First-principles data

ωB97M-V/SMD//B3LYP-D4 gives the first intermediate in the aqueous cleavage of the Ge-Ge bond of GeH(GeH3)(OH)-GeH3 (a cluster model of germanium) by HF with H3O⁺ (3 further explicit waters, etchant at 1 mol/L, its parts already together, associative path; at this point: adduct) a Wiberg bond index of the Ge–Ge bond to the leaving group of 0.97, an IAO atomic charge at the Ge centre of 0.58 e, an IAO partial charge of the leaving germanium atom of 0.27 e and a Ge-F WBO (newly formed bond) of 0.45.

ωB97M-V/SMD//B3LYP-D4 gives the transition state in the aqueous cleavage of the Ge-Ge bond of GeH3-GeH3 (a cluster model of germanium) by acid hydrolysis with H3O⁺ (3 further explicit waters, etchant at 1 mol/L, direct path with no adduct; at this point: Ge-O forms, Ge-Ge breaks and 2 H transfers) a Wiberg bond index of the Ge–Ge bond to the leaving group of 0.30, an IAO atomic charge at the Ge centre of 0.67 e, an IAO partial charge of the leaving germanium atom of 0.00 e and a WBI(Ge–O, forming) of 0.39.

ωB97M-V/SMD//B3LYP-D4 gives the first intermediate in the aqueous cleavage of the Ge-Ge bond of Ge(OH)3-GeH3 (a cluster model of germanium) by water (helped by NH3) (3 further explicit waters, etchant at 1 mol/L, associative path; at this point: adduct) a Wiberg bond index of the Ge–Ge bond to the leaving group of 0.88, an IAO atomic charge at the Ge centre of 1.34 e and an IAO partial charge of the leaving germanium atom of 0.20 e.

ωB97M-V/SMD//B3LYP-D4 gives the first transition state in the aqueous cleavage of the Ge-Ge bond of GeH3-GeH3 (a cluster model of germanium) by OH⁻ with N(CH3)4⁺ (3 further explicit waters, etchant at 1 mol/L, its parts already together, direct path with no adduct; at this point: Ge-O forms, Ge-Ge breaks and H transfer) a Wiberg bond index of the Ge–Ge bond to the leaving group of 0.46, an IAO atomic charge at the Ge centre of 0.63 e, an IAO partial charge of the leaving germanium atom of -0.22 e and a WBI(Ge–O, forming) of 0.50.